DFT results

At the HSE06 + transition-state theory with a kT/h prefactor level, a regular Si-N bond close to the interface between nitrided SiO<sub>2</sub> and polar-face 4H-SiC (1.2 Å into the 4H-SiC from interface 2, the C face, (000-1), of 4H-SiC against nitrided SiO2, total charge 0, reaction: Si-N + H2 → Si-H + H-N) (remark: one path at one site in one model; not checked against measurements) shows a log10 k<sub>f</sub> (k<sub>f</sub> in s⁻¹, ZPE-corrected) at 125 °C of -9.6, a log10 k<sub>f</sub> (k<sub>f</sub> in s⁻¹, ZPE-corrected) at 400 °C of -0.2, a common logarithm of the zero-point-corrected back-reaction rate in s⁻¹ at 125 °C of 5.2 and a common logarithm of the zero-point-corrected back-reaction rate in s⁻¹ at 400 °C of 8.6.

According to r2SCAN+rVV10 + transition-state theory with a kT/h prefactor, a normal Si–N bond close to the interface of nitrided SiO<sub>2</sub> on Si(001) (0.0 Å into the amorphous SiO2 from interface 2, total charge 0, reaction: Si-N + H2 → Si-H + H-N) (remark: one path at one site in one model; not checked against measurements) has a log10 k<sub>f</sub> (k<sub>f</sub> in s⁻¹, ZPE-corrected) at 125 °C of -8.6, a log10 k<sub>f</sub> (k<sub>f</sub> in s⁻¹, ZPE-corrected) at 400 °C of 0.4, a common logarithm of the zero-point-corrected back-reaction rate in s⁻¹ at 125 °C of 0.8 and a common logarithm of the zero-point-corrected back-reaction rate in s⁻¹ at 400 °C of 6.0.

According to r2SCAN+rVV10 + transition-state theory with a kT/h prefactor, a Si dangling bond (backed by two Si and one Ge, a centre of the Pb family) near the interface of SiO<sub>2</sub> on strained Si<sub>0.75</sub>Ge<sub>0.25</sub>(001), lattice-matched in-plane to Si (0.9 Å into the Si0.75Ge0.25 from interface 1, total charge 0, reaction: Si-F + H2O → Si-OH + HF) (remark: one path at one site in one model; the reactants have a lower arrangement; not checked against measurements) has a log10 k<sub>f</sub> (k<sub>f</sub> in s⁻¹, ZPE-corrected) at 125 °C of 3.0 and a log10 k<sub>f</sub> (k<sub>f</sub> in s⁻¹, ZPE-corrected) at 400 °C of 7.3.

At the r2SCAN+rVV10 + transition-state theory with a kT/h prefactor level, a Ga dangling bond backed by two As atoms and one O atom near the Al<sub>2</sub>O<sub>3</sub> interface with the cation-terminated (001) face of In<sub>0.5</sub>Ga<sub>0.5</sub>As (0.5 Å into the In0.5Ga0.5As from interface 2, the lower cation-terminated (001) face of In0.5Ga0.5As against Al2O3, total charge 0, reaction: among the atoms of Ga-H + H′2, a step that breaks In-H and H-H and forms Ga-H, In-O and H-H) (remark: one path at one site in one model; a more direct path may be much lower; the reactants have a lower arrangement; not checked against measurements) shows a log10 k<sub>f</sub> (k<sub>f</sub> in s⁻¹, ZPE-corrected) at 125 °C of 9.8 and a log10 k<sub>f</sub> (k<sub>f</sub> in s⁻¹, ZPE-corrected) at 400 °C of 11.3.

According to HISS + transition-state theory with a kT/h prefactor, a germanium dangling bond back-bonded to three oxygen atoms near the interface of GeO<sub>2</sub> with Ge(001) (3.7 Å into the amorphous GeO2 from interface 2, total charge 0, reaction: Ge• + H2O → Ge-OH + H) (remark: one path at one site in one model; the released atom ends up bonded, not free; the reactants have a lower arrangement; not checked against measurements) has a log10 k<sub>f</sub> (k<sub>f</sub> in s⁻¹, ZPE-corrected) at 125 °C of -6.7 and a log10 k<sub>f</sub> (k<sub>f</sub> in s⁻¹, ZPE-corrected) at 400 °C of 1.5.